First-principles data

bilayer with MoSSe on top of Mo₀.₂₅W₀.₇₅Te₂ | r2SCAN+rVV10 with HSE06 band edges (remark: this method failed a lab check: barrier for holes) | hole barrier from the lower sheet into the upper 0.724 eV
bilayer with HfSSe on top of WSTe | r2SCAN+rVV10 with HSE06 band edges (remark: unreliable, as it has next to no gap; this method failed a lab check: barrier for holes) | hole barrier from the lower sheet into the upper 1.250 eV
MoSi2N4 on MoTe2 | r2SCAN+rVV10 with HSE06 band edges (remark: this method failed a lab check: barrier for holes) | hole barrier from the lower sheet into the upper 0.954 eV
bilayer with GaGeTe on top of HfSeS | r2SCAN+rVV10 with HSE06 band edges (remark: this method failed a lab check: barrier for holes) | hole barrier from the lower sheet into the upper -0.740 eV
bilayer with GeH on top of PbI₂ | r2SCAN+rVV10 with HSE06 band edges (remark: this method failed a lab check: barrier for holes) | hole barrier from the lower sheet into the upper -1.669 eV
bilayer with In2Se3-oct on top of PtO₂ | r2SCAN+rVV10 with HSE06 band edges (remark: this method failed a lab check: barrier for holes) | hole barrier from the lower sheet into the upper -1.207 eV
HfSeS on ZrS2 | r2SCAN+rVV10 with HSE06 band edges (remark: this method failed a lab check: barrier for holes) | hole barrier from the lower sheet into the upper -0.847 eV
bilayer with GeS on top of MgPSe₃ | r2SCAN+rVV10 with HSE06 band edges (remark: this method failed a lab check: barrier for holes) | hole barrier from the lower sheet into the upper -1.115 eV
PtSTe on ZrSSe | r2SCAN+rVV10 with HSE06 band edges (remark: unreliable, as it has next to no gap; this method failed a lab check: barrier for holes) | hole barrier from the lower sheet into the upper -1.114 eV
bilayer with TeO₂ on top of HfNBr | r2SCAN+rVV10 with HSE06 band edges (remark: this method failed a lab check: barrier for holes) | hole barrier from the lower sheet into the upper -0.376 eV
bilayer with GaS on top of BiI₃ | r2SCAN+rVV10 with HSE06 band edges (remark: this method failed a lab check: barrier for holes) | hole barrier from the lower sheet into the upper 0.009 eV
bilayer with MoSSe on top of SnS₂ | r2SCAN+rVV10 with HSE06 band edges (remark: this method failed a lab check: barrier for holes) | hole barrier from the lower sheet into the upper -1.762 eV
bilayer with PtSe₂ on top of HfS₂ | r2SCAN+rVV10 with HSE06 band edges (remark: this method failed a lab check: barrier for holes) | hole barrier from the lower sheet into the upper -0.984 eV
bilayer with PbBi₂Te₄ on top of PtSTe | r2SCAN+rVV10 with HSE06 band edges (remark: unreliable, as it has next to no gap; this method failed a lab check: barrier for holes) | hole barrier from the lower sheet into the upper 0.522 eV
bilayer with WSeTe on top of HfSe₂ | r2SCAN+rVV10 with HSE06 band edges (remark: unreliable, as it has next to no gap; this method failed a lab check: barrier for holes) | hole barrier from the lower sheet into the upper -1.023 eV
bilayer with MoSeTe on top of MoTeS | r2SCAN+rVV10 with HSE06 band edges (remark: unreliable, as it has next to no gap; this method failed a lab check: barrier for holes) | hole barrier from the lower sheet into the upper -1.091 eV